Simulation summary

At the DFT-PBEsol level, Mg6AsP3 (R-3m) (remark: doubtful: the cell and its end members may not have kept one structure) shows an energy of mixing from Mg3P2 and Mg3As2 in the Pn-3m structure of 0.719 meV/atom.